Computed values

Calculations on SrAu2Al2 (I4/mmm) with rev-vdW-DF2 yield a DOS within ~0.2 eV of E$_{F}$ of 0.495 states/eV per atom.